| crystal | functional | remark | result |
|---|---|---|---|
| amorphous SiO2/HfO2 stack with a layer of sodium oxide | r2SCAN meta-GGA | a learned potential made the glass | gate threshold voltage shift -1.59 V; change in thickness on adding the layer 1.55 angstrom; energy per cation relative to the crystalline oxide -1.29 eV |
| Ba4As2O(001) deposited on Bi2GeTe4(0001) | r2SCAN+rVV10 | - | work of interfacial separation 0.508 J/m2; closest atomic contact across the interface 3.56 angstrom; interfacial dipole -1.35 eV |